Computed values

## Cu8Mo3O20S (No. 6)
HSE06 hybrid DFT results
maximum local moment m_max: 0.76 Bohr magnetons
magnetisation μ0M: 0.05 T
energy of the lowest non-ferromagnetic order relative to the ferromagnetic state: -3 meV per magnetic atom

## Ga3FeO6 (No. 2)
r2SCAN+U results
E_f: -2.02 eV per atom